Calculated properties

SCAN gives ZnMg₃O₄ in Cmmm (remark: doubtful: it includes the strain energy of another functional's geometry) a total energy with respect to the C2/m configuration with 42% unlike-atom pairs of 0.678 meV atom⁻¹.

PBE predicts that V₂HfH₄ in I4₁/a has a mean atomic volume of 8.2 Å³/atom.

SevenNet-l3i5+D3(BJ) (machine-learned potential) gives HgCdSe₂ in P4̄m2 (biaxially strained by -1% in the (001) plane) (remark: without LO-TO splitting) a highest optical phonon frequency at Γ of 182 1/cm.

LDA predicts that MnFe3 in P4/mmm (+2% biaxial strain in the (110) plane) has an average DOS within approximately ±0.2 eV of the Fermi level of 1.334 states/eV per atom, a ⟨v_F⟩ of 2.286 10⁵ m/s, a spin polarisation in the vicinity of the Fermi level of 48.26 % and a maximum local spin moment of 2.087 μ_B.

LAK predicts that antimony in Cmce has a computed energy gap of 0.00 eV. In the lab, Sb (amorphous) shows a band gap of 0.1 eV.

PBE gives Si₃Ge₂Sn in Imm2 (biaxially strained by +1% in the (001) plane) a mean atomic volume of 24.1 Å³/atom.

PBEsol predicts that SnZr₃ in Fm3̄m (uniaxially strained by +4.5% along [111]) has a length of lattice vector a of 7.043 angstrom, a ρ of 7.477 g/cc, an average nearest-neighbor distance ⟨d_NN⟩ of 3.004 angstrom, a shortest Sn–X distance (X in the first shell) of 3.024 angstrom, a longest Sn–neighbour distance in the first coordination sphere of 3.126 angstrom and a mean ε_trans of -1.194 %.

PBEsol predicts that AlInZnO₄ in Imma (uniaxially strained by -4.5% along [010]) has a strain energy of 14.73 meV atom⁻¹ and a longitudinal stress in uniaxial tension (+) or compression (−) of -9.497 GPa.

PBEsol predicts that AlBa₃As₃ in Cmce (biaxially strained by +4.5% in the (001) plane) has a longest Al–neighbour distance in the first coordination sphere of 2.548 angstrom and a (001) out-of-plane strain of -2.220 %.

PBEsol gives WZrN₂ in P4/mmm a length of lattice vector a of 3.122 angstrom, a cell parameter along the c axis of 4.413 angstrom, a ρ of 11.70 g/cc and an average nearest-neighbor distance ⟨d_NN⟩ of 2.207 angstrom.

PW91 predicts that titanium monosulfide in F4̄3m has a net spin moment of 0.44 Bohr magnetons per atom.

r²SCAN gives an atomically thin sheet of GeBi₂Se₂Te₂ (remark: doubtful) an E_vac − E_VBM of 5.37 eV.

revTPSS predicts that Ti₂Nb₃Ge₃ in P6₃/mcm (remark: doubtful: it includes the strain energy of another functional's geometry) has a formation energy of -0.67 eV/atom.

PBEsol gives Ta₂ScYO₈ in P2 (biaxially strained by +0.8% in the (001) plane) a longest Ta–neighbour distance in the first coordination sphere of 2.183 angstrom and a (001) out-of-plane strain of -0.587 %.

revPBE+D3(BJ) gives triclinic CaGe₂O₅ a harmonic mean of the directional hole effective masses of 2.742 m₀.

PBE predicts that cubic silicon nitride has a ρ of 3.945 g/cc, an average nearest-neighbor distance ⟨d_NN⟩ of 1.816 angstrom, a length of lattice vector a of 7.788 angstrom and a minimum nearest-neighbour distance for Si of 1.787 angstrom. As measured, it has a density of 4 g/cm³ (γ) and a = 7.738 Å (γ, spinel).